Calculated properties

Compound & Space group & Case & Method & Shortest Ar-W distance [Å] & Shortest Ar-N distance [Å] & Distance of Ar from the nearest ideal N site (a vacated one) [Å] & Distance of Ar from the nearest vacated W site [Å] \\
\hline
WN & Pm$\bar{3}$m & argon trapped by the tungsten vacancy, Ar next to 3 W and 7 N, host N displaced off the lattice sites & DFT (r2SCAN) & 2.41 & 2.63 & 0.48 & 1.6 \\